First-principles data

Compound, Symmetry, System, Theory, Remark, Result
beta-Si3N4, P63/m, "Hf on Si's site next to a vacancy of N, charge +1, on the N site with 3 Si at 1.73 Å", DFT (r2SCAN), such values missed their lab check; the frozen core may make Si's shifts 10 to 20% too large, "ΔE_B(Si 2p) w.r.t. perfect bulk (initial-state approx., 1 atom, 2.2 Å from defect center) 0.94 eV; ΔE_B(Si 2p) w.r.t. perfect bulk (initial-state approx., 1 atom, 2.3 Å from defect center) 0.81 eV; ΔE_B(Si 2p) w.r.t. perfect bulk (initial-state approx., 1 atom, 3.1 Å from defect center) 0.36 eV; ΔE_B(Si 2p) w.r.t. perfect bulk (initial-state approx., 1 atom, 3.2 Å from defect center) 0.36 eV"
Si, -, "defect pair of a carbon interstitial defect and a substitutional tin impurity (Cᵢ–Sn_Si), charge state 0", DFT (r2SCAN), such values missed their lab check; one k-point can split like atoms by about 0.3 eV; the frozen core may make Si's shifts 10 to 20% too large, "ΔE_B(Si 2p) w.r.t. perfect bulk (initial-state approx., 1 atom, 4.1 Å from defect center) 0.18 eV; initial-state Si 2p core-level binding-energy shift relative to the perfect crystal, averaged over 2 atoms 4.4 Å from the defect center -0.08 eV; ΔE_B(Si 2p) w.r.t. perfect bulk (initial-state approx., 1 atom, 4.7 Å from defect center) -0.24 eV; ΔE_B(Si 2p) w.r.t. perfect bulk (initial-state approx., 1 atom, 4.8 Å from defect center) -0.26 eV; initial-state Si 2p core-level binding-energy shift relative to the perfect crystal, averaged over 2 atoms 6.9 Å from the defect center -0.15 eV"
alpha-quartz SiO₂, P3₂21, "substitutional lead impurity at the silicon site (Pb_Si), charge state 0", DFT (r2SCAN), such values missed their lab check; the frozen core may make Si's shifts 10 to 20% too large, "initial-state ΔE_B(Si 2p), defective minus perfect crystal, for a single atom 3.2 Å from the defect centre (lower signed value of 2 site types there) -0.18 eV; initial-state Si 2p core-level binding energy shift relative to the pristine crystal for an atom 3.2 Å from the defect center (higher value of 2 inequivalent site types at that distance) -0.11 eV; initial-state Si 2p core-level binding-energy shift relative to the perfect crystal, averaged over 2 atoms 3.3 Å from the defect center -0.16 eV"
4H-SiC, -, "defect pair of a fluorine interstitial defect and a substitutional boron impurity at the silicon site (Fᵢ–B_Si), 4H structure, charge state 0, at the silicon site coordinated by 4 carbon atoms at 1.89 to 1.90 Å", DFT (r2SCAN), such values missed their lab check, "ΔE_B(Si 2p) w.r.t. perfect bulk (initial-state approx., 1 atom, 3.0 Å from defect center) 0.07 eV; initial-state Si 2p core-level binding-energy shift relative to the perfect crystal, averaged over 2 atoms 3.1 Å from the defect center -0.01 eV; initial-state ΔE_B(Si 2p), defective minus perfect crystal, for a single atom 3.3 Å from the defect centre (lower signed value of 2 site types there) -0.36 eV; initial-state Si 2p core-level binding energy shift relative to the pristine crystal for an atom 3.3 Å from the defect center (higher value of 2 inequivalent site types at that distance) -0.20 eV; ΔE_B(C 1s) w.r.t. perfect bulk (initial-state approx., 1 atom, 3.3 Å from defect center) 0.17 eV; initial-state C 1s core-level binding-energy shift relative to the perfect crystal, averaged over 2 atoms 3.4 Å from the defect center 0.17 eV"